Computed values

LiCaAl₂ [No. 166]; r2SCAN meta-GGA; heat of formation: -0.25 eV atom⁻¹
SrAg₄Sb₂ [No. 166]; r2SCAN meta-GGA; heat of formation: -0.36 eV atom⁻¹